DFT results

compound & system & method & ⁶⁹Ga quadrupole coupling constant [MHz] & net spin within the atom's Voronoi cell [electrons] \\
\hline
α-gallium nitride & Pt at an interstitial site (Pt_i), charge +1, spin 1/2, about C1 symmetry, nucleus: Ga with 4 N at 1.90 to 1.95 Å, 3.6 Å from the atom with the most spin & DD-PBE0 on HSE06 geometries & -8.97 & 0.003 \\
β-gallium oxide & Ga-site Mg complexed with O-site C (Mg_Ga–C_O), charge 0, spin 1/2, on the O site with 3 Ga at a mean 1.91 Å and the Ga site with 6 O at a mean 2.00 Å, about C1 symmetry, nucleus: Ga with 6 O at 1.89 to 2.09 Å, 4.47 Å from the atom with the most spin & PBEsol on HSE06 geometries & -10.3 & 0.003 \\